Calculated properties

Compound, System, Method, Remark, Stable charge across the gap of Ge [e]
"unsaturated bond on a Ge atom bonded to three other Ge atoms, close to the interface of GeO2 on Ge(001), model 2", 0.0 Å into the Ge from interface 2, TASK, one site in one model; shallow levels aren't counted, -1
H-decorated •Ge≡Ge_3 center in the near-interface region of a HfO2/Ge(001) stack, "0.4 Å into the Ge from interface 1, the upper (001) face of Ge against HfO2", HSE06, one site in one model; shallow levels aren't counted; a lower structure may be missing, 0.00
Si dangling bond (backed by two O and one Ge) with added F near the interface of SiO2 on Ge(001), 1.1 Å into the amorphous SiO2 from interface 2, HISS, one site in one model; shallow levels aren't counted; a lower structure may be missing, 0.00
a Ge dangling bond (backed by two Ge and one O) with added H near the interface of Al2O3 on Ge(001), "0.2 Å into the Ge from interface 2, the lower (001) face of Ge against Al2O3", HSE06, one site in one model; shallow levels aren't counted; a lower structure may be missing, 0.00